Computed values

Q: What does r²SCAN give for an O_i center in monoclinic HfO2 (P21/c, monoclinic) (charge -2, atom: O with 3 Hf at 2.07 to 2.17 Å and 5 O at 2.34 to 2.60 Å, part of the defect)?
A: The ground-state Bader charge of O is -1.28 e.

Task: estimate the r2SCAN+rVV10 result for trichloro(cyclopentadienyl)hafnium adsorbed on a full inhibitor layer of (dimethylamino)trimethylsilane (bound by SiMe3(NMe2) → SiC5H14N* + ½ H2; 1.9 per nm²) on bare Ru(0001) (1.57 nm² cell) (remark: it binds more strongly between the inhibitors).
Answer: d(Cl_mol···H_inh), shortest 2.91 angstrom, z(Hf, precursor) − z(top heavy atom, undisturbed layer) 2.4 angstrom and Bader charge of the adsorbate -0.01 e

Task: estimate the PBE0-D3(BJ)/SMD//B3LYP-D4 result for aqueous-phase Si–N bond breaking by HCl in silicon nitride modeled by the Si(NH2)2(OH)-NHSiH3 cluster (3 additional explicit water molecules, 1 M preassociated etchant, associative pathway) (remark: this method missed its lab check).
Answer: G_rel of the 3rd intermediate (adduct, T = 25 °C, zero at isolated reactants) 9.0 kJ mol⁻¹, Gibbs energy of the fourth transition state relative to the separated reactants (Si-N breaks and Si-Cl breaks, 25 °C) 20.9 kJ/mol and G_rel of the product complex (25 °C, reference: infinitely separated reactants) -41.5 kJ mol⁻¹

Task: estimate the ωB97M-V/C-PCM//B3LYP-D4 result for the splitting of the silicon model compound SiH(SiH3)2-SiH3 at the Si-Si bond by NH3 in water (with 3 extra water molecules treated explicitly, 1 mol L⁻¹ etchant, direct pathway involving no adduct) (remark: this method missed its lab check; the change with temperature is unreliable).
Answer: base-10 logarithm of the per-bond Eyring rate in s⁻¹ at 80 °C and an etchant concentration of 1 mol L⁻¹ -11.0

Task: estimate the LAK on r2SCAN geometries result for the 24 Ga atoms in low-density non-crystalline InGaZnO4 (mass density 4.75 g/cm³) (pristine, quenched model 1) (remark: such values missed their lab check; a learned potential made the glass).
Answer: average absolute nuclear quadrupole coupling constant C_Q of ⁷¹Ga across all sites 17.3 MHz and mean absolute value of C_Q (eQV_zz/h) for ⁷¹Ga in the 22 GaO4 units 17.8 MHz

Task: estimate the r²SCAN result for the Σ3 (112)[1-10] symmetric tilt grain boundary (coherent twin) in bcc Mo (remark: this method missed its lab check).
Answer: γGB 0.627 J/m² and interfacial excess volume per unit area 0.07 angstrom

Task: estimate the r2SCAN+rVV10 result for one H2 molecule in low-k organosilicate glass (SiCOH) with a 2:3 CH3:Si ratio (Si27C18O45H54 supercell) (at the bottleneck of one simulation cell, within a ring of 11 Si and 11 O, centered 1.8 Å from the nearest atom of the unperturbed glass, shortest contact H···O 2.29 Å) (remark: the glass is a bond-switching model; the top is approximate, as no saddle converged).
Answer: jump length across the barrier 4.3 angstrom, largest net atomic displacement in the glass network on barrier crossing 1.8 angstrom, ΔE‡ for that one hop from the shallower to the deeper site (coarser settings) 0.12 eV and Em of that single hop from its lower-energy site (coarser settings) 0.19 eV

Q: What does optB88-vdW on rev-vdW-DF2 geometries give for an ordered monolayer of the phosphonic acid C18H39O3P (R-PO(OH)2 → RPO3H* + H*, R = octadecyl, H* on a surface anion) on bare (001)-oriented monoclinic WO3 surface (3.69 molecules/nm², 2 per cell) (remark: this kind of calculation missed its lab check; such changes were mostly too negative; protons moved, so the layer isn't quite the equation's product)?
A: The WF shift vs. uncoated substrate (flat-band vacuum-level step) is -2.00 eV.

Q: What does ωB97X-D3(BJ) give for gaseous SbCl2(SMe) (name: dichloro(methanethiolato)antimony)?
A: The energy of zero-point vibrations is 1.147 eV, the lowest harmonic vibrational wavenumber is 64 cm⁻¹ and the ω_max (harmonic) is 3194 cm⁻¹.

Q: What does r²SCAN give for a Nb_Al center in corundum (Al2O3) (remark: the spin is unsure)?
A: The Nb local moment for q = -1 (PAW sphere) is 2.16 μB.

Task: estimate the r2SCAN+rVV10 result for the etch step (*O)3Si(OH) + H2O(g) + NH3(g) → (*O)2Si(OH)2 + *OH + NH3(g) (H2O breaking the Si-O back bond, with NH3 as the proton's relay) on noncrystalline SiO2 surface with 4.1 OH per 100 Å² (at the Si atom initially coordinated to four O atoms at 1.59, 1.62, 1.64 and 1.65 Å, breaking the 1.62 Å bond, 1.45 nm² supercell) (remark: this method missed its lab check on barriers; a better way to the gas may need less; one patch of a glass that a learned potential made; one site of one small amorphous model; the saddle covers only part of the step; the surface is metastable, as it has a lower form).
Answer: overall reaction barrier, taken as the greatest climb from any state to a later one on the energy profile including desorption 1.69 eV

Task: estimate the r²SCAN result for I trapped at a vacancy in Cu (Fm-3m) (vacancies in equilibrium, under 1 bar of I2, if no compound forms) (remark: not checked against measurements).
Answer: base-10 logarithm of the solid solubility of iodine at 100 °C in atoms per matrix atom -44.9, base-10 logarithm of the solid solubility of iodine at 400 °C in atoms per matrix atom -27.0 and base-10 logarithm of the solid solubility of iodine at 800 °C in atoms per matrix atom -18.6

Task: estimate the optB88-vdW//rev-vdW-DF2 result for the bond scission of adsorbed SiCl2CH3 that gives CH3* and SiCl2* on the Si-terminated (110) surface of Mo3Si (remark: the same calculation in rev-vdW-DF2 missed its lab check).
Answer: ETS − EIS, with the adsorbed reactant as initial state 1.18 eV

Task: estimate the r2SCAN with HSE06 band edges result for an Al_i center in O2Zr (P42/nmc, tetragonal) (atoms exchanged with reservoirs of the pure elements) (remark: a lower state may be missing; not checked against measurements).
Answer: formation energy (EF = Eg/2) -1.59 eV and most stable charge state with the Fermi level at midgap 3 e

Q: What does RPBE give for a regular Si-Si bond near the interface of SiO2 on Si(001) (model 2) (1.9 Å into the Si from interface 1, total charge 0, reaction: Si-Si + H2 → Si-H + H-Si) (remark: one path at one site in one model; not checked against measurements)?
A: The ΔEIS vs. neutral site + H2(g) is 0.40 eV, the ETS relative to neutral site + H2(g) is 2.21 eV and the relative energy of the final state (zero: separated neutral site and H2 gas molecule) is 0.52 eV.

Task: estimate the PBEsol result for a single tungsten adatom on the hydrogen-terminated (110) surface of silicon (one hydrogen atom per top-layer atom) (with any surface reaction taken into account) (remark: the same calculation in r2SCAN+rVV10 missed its lab check; it reacts with the surface, and a lower structure may well be missing).
Answer: energy released on adsorbing a free atom from vacuum (positive if exothermic) 6.28 eV